Al2LaSi2 (P-3m1) / vdW-DF-cx / E_form -0.44 eV/atom
YAuAg (Cmcm) / PET-OMat-S (machine-learned potential) (remark: without LO-TO splitting) / ω_max(Γ) 151 cm^-1